First-principles data

sublimation of crystalline Mn2(C8H20O4Sb)4 as intact molecules, crystalline molecular solid, P-1 symmetry, primitive-cell Z = 1 by r2SCAN+rVV10//rev-vdW-DF2 (remark: the same calculation in rev-vdW-DF2 missed its lab check on differences between like compounds) => vibrationless sublimation energy Δ_subE at 0 K 273.1 kJ/mol, sublimation enthalpy at 298 K from the static energy with a −2RT correction 268.2 kJ/mol
solid Y(C5H4SiMe3)3 (C5H4SiMe3 has SMILES C[Si](C)(C)c1cc[cH-]c1), molecular solid, SG Pbca, 8 f.u./cell by PBE0-D4//rev-vdW-DF2 (remark: the same calculation in rev-vdW-DF2 missed its lab check on differences between like compounds) => vibrationless sublimation energy Δ_subE at 0 K 133.0 kJ/mol, sublimation enthalpy at 298 K from the static energy with a −2RT correction 128.0 kJ/mol, D4 dispersion contribution to the static sublimation energy 154.6 kJ/mol
sublimation 1/2 In2(dmae)2(Me)4(s) → InC6H16NO(g), molecular crystal, space group Pna21 by r2SCAN+rVV10//rev-vdW-DF2 (remark: the same calculation in rev-vdW-DF2 missed its lab check on differences between like compounds) => vibrationless sublimation energy Δ_subE at 0 K 142.6 kJ/mol, solid-to-gas enthalpy change at 298 K 137.2 kJ/mol
solid Ga(C5H15N2Si)3 (C5H15N2Si has SMILES CN(C)[N-][Si](C)(C)C), molecular crystal, space group P-1, 4 formula units per primitive cell, hypothetical packing copied from the In analogue by r2SCAN-D4//rev-vdW-DF2 (remark: the same calculation in rev-vdW-DF2 missed its lab check on differences between like compounds) => vibrationless sublimation energy Δ_subE at 0 K 115.6 kJ/mol, sublimation enthalpy at 298 K from the static energy with a −2RT correction 110.6 kJ/mol, D4 dispersion contribution to the static sublimation energy 84.7 kJ/mol
solid Mn(C3HF4)(CO)5 (C3HF4 has SMILES FC(F)=[C-]C(F)F), molecular crystal, sp. gr. P21/c, Z(primitive) = 4 by PBE0-D4//rev-vdW-DF2 (remark: the same calculation in rev-vdW-DF2 missed its lab check on differences between like compounds) => vibrationless sublimation energy Δ_subE at 0 K 80.5 kJ/mol, solid-to-gas enthalpy change at 298 K 75.4 kJ/mol, D4 dispersion contribution to the static sublimation energy 81.8 kJ/mol
the sublimation 1/2 Fe2(ptac)4(OEt)2(s) → FeC18F6H25O5(g), molecular crystal, space group P-1, 1 formula unit per primitive cell by rev-vdW-DF2 (remark: this method missed its lab check on differences between like compounds; this functional's sublimation energies depend on the pseudopotentials) => vibrationless sublimation energy Δ_subE at 0 K 157.1 kJ/mol, sublimation enthalpy at 298 K from the static energy with a −2RT correction 152.2 kJ/mol
sublimation Mg2(C8H17N2)4(s) → Mg2(C8H17N2)4(g) (C8H17N2 has SMILES CC[N-]C(C)=NC(C)(C)C), molecular crystal, P21/c, Z = 4 (primitive cell), ordered model of the disordered structure by r2SCAN-D4//rev-vdW-DF2 (remark: the same calculation in rev-vdW-DF2 missed its lab check on differences between like compounds) => vibrationless sublimation energy Δ_subE at 0 K 148.2 kJ/mol, sublimation enthalpy at 298 K from the static energy with a −2RT correction 143.2 kJ/mol, D4 dispersion contribution to the static sublimation energy 114.9 kJ/mol
solid Zn(C17H32N3)2 (C17H32N3 has SMILES CCN(CC)C(=NC1CCCCC1)[N-]C1CCCCC1), molecular crystal, sp. gr. P21/c, Z(primitive) = 4 by PBE0-D4//rev-vdW-DF2 (remark: the same calculation in rev-vdW-DF2 missed its lab check on differences between like compounds) => vibrationless sublimation energy Δ_subE at 0 K 163.1 kJ/mol, sublimation enthalpy at 298 K from the static energy with a −2RT correction 158.2 kJ/mol, D4 dispersion contribution to the static sublimation energy 192.9 kJ/mol